DFT results

bare r-SnO2(110) (rutile phase), surface Sn atom (bonded to 6 O; 1.2 Å below the surface's top heavy atom; one of 6 alike) by r2SCAN ΔSCF on r2SCAN+rVV10 geometries (remark: its lab check passed, but had no case like this; its calibration, in a metal, may not carry over) -> Sn 3d5/2 CEBE (vs. vacuum, calibrated to one measured line) 492.40 eV
bare Si(100) slab with p(2×2) dimer buckling, Sn atom (bonded to 4 N) of intact adsorbed Sn(NMe2)4, areal coverage of 0.85 per square nanometer by HSE06 ΔSCF on r2SCAN+rVV10 geometries (remark: its lab check passed, but had no case like this; its calibration, in a metal, may not carry over; at best metastable, as a reacted form is lower; less sure, as electrons probably drifted into a level that the hole pulls down) -> tin 3d5/2 ionisation energy referred to the adsorbate-free surface's vacuum level after calibration against a single measured line 491.69 eV
bare Ru(0001), Sn atom (in C6H18N3Sn; bonded to 3 N, and to Ru of the surface) of reacted Sn(NMe2)4 (split into C6H18N3Sn (on Ru) and C2H6N (on Ru)), coverage 0.99 per nm² by RPBE ΔSCF on r2SCAN+rVV10 geometries (remark: its lab check passed, but had no case like this; its calibration, in a metal, may not carry over; other products may be lower) -> Sn 3d5/2 BE (vs. EF, one-point calibration to experiment) 485.56 eV
silanol-terminated SiO2 (α-cristobalite, (101) face) with 4.9 single ≡Si–OH sites per nm², Sn atom (in C4H13N2Sn; bonded to H and 2 N, and to O of the surface) of the adsorbed product of the step O-Sn(NMe2)3* → O-SnH(NMe2)2* + MeN=CH2 (earlier: Sn(NMe2)4 binds at O-H and loses NMe2 as HNMe2), areal coverage of 0.61 per square nanometer by r2SCAN ΔSCF on r2SCAN+rVV10 geometries (remark: its lab check passed, but had no case like this; its calibration, in a metal, may not carry over; the product may have lower forms) -> tin 3d5/2 ionisation energy referred to the adsorbate-free surface's vacuum level after calibration against a single measured line 493.14 eV